Calculated properties

Crystal & Case & Method & Remark & Reverse activation barrier from the separately adsorbed products [eV] \\
\hline
MoOCl4(a) → MoOCl3(a) + Cl(a) on the Mo(110) surface with a preadsorbed oxygen density of 5.3 atoms/nm² & 1.12 nm² cell & optB88-vdW//rev-vdW-DF2 & the same calculation in rev-vdW-DF2 missed its lab check on clean surfaces' barriers; it may split as it lands; the layer rearranges into a higher form than its reference, and a lower one may exist & 0.89 \\